First-principles data

BLYP predicts that a neutral phosphorus-on-indium antisite defect (site 2 of 2) in In2Al2PAs3 (P3m1) (calculated in a cell of 32 atoms) has a calculated gap between filled and empty levels of 0.080 eV.
LDA gives a neutral H interstitial in Cd5HgSSe5 (R3) (24-atom cell) (remark: doubtful: the moment doesn't fit the electron count, so bands are partly filled on this k-mesh) a calculated gap between filled and empty levels of 0.000 eV.
HSE06 predicts that hafnium replacing scandium (site 1 of 4) in Sc4In3AlN8 (R3m) (dopant: Hf, 8.33%) has a calculated gap between filled and empty levels of 0.000 eV.
MS-B86bl gives a neutral silicon-on-carbon antisite defect (4-fold site) in ordered Ge2.5Si2.5C (P3m1) (calculated in a cell of 36 atoms) a calculated gap between filled and empty levels of 0.000 eV.
PBEsol predicts that Ge substituting for Al in AgCuAl2S4 (I-42m) (1 in 8) has a calculated gap between filled and empty levels of 0.000 eV.
HSE06 predicts that As substituting for Te in MgCd2HgTe4 (I-4) (1 in 16) has a calculated gap between filled and empty levels of 0.000 eV.
HSE12s predicts that chlorine replacing sulfur (site 4 of 5) in W3MoS5Te3 (Pm) (1/10 substitution) has a calculated gap between filled and empty levels of 0.000 eV.
HSE06 gives Ca3Cu2Zn2P4 (P-3m1) a calculated gap between filled and empty levels of 0.682 eV.
evGW0@r²SCAN predicts that Ag substituting for In in thortveitite-type In2Ge2O7 (C2/m) (1 in 6) has a calculated gap between filled and empty levels of 2.171 eV.
HSE06 gives Sr substituting for Cd in stannite Cu2CdSnS4 (I-42m) (1 in 4) a calculated gap between filled and empty levels of 1.079 eV.
HSE06 predicts that a neutral beryllium-site vacancy (4-fold site) in NaBe4As3 (R-3m) (calculated in a cell of 32 atoms) has a calculated gap between filled and empty levels of 0.000 eV.
HSE06 gives a neutral Sn interstitial in Sn8Si7C (Cm) (48-atom cell) a calculated gap between filled and empty levels of 0.000 eV.